{"compound": "Mo(CH3)Cl3 adsorbed on Mo(110)", "method": "rev-vdW-DF2", "remark": "a bond is so stretched that an adsorbate may be little more than its pieces", "longest Mo-Cl bond length within the adsorbate [Å]": 2.42}